{"compound": "Cs adatom on a free-standing 1T-ZrS2 monolayer containing a single top-layer S vacancy", "system": "adsorbed state for incidence from below", "method": "r2SCAN+rVV10", "remark": "the spin state depends on the k-mesh", "Hirshfeld-partitioned spin magnetization on Cs [Bohr magnetons]": 0.00, "net spin moment [Bohr magnetons]": 1}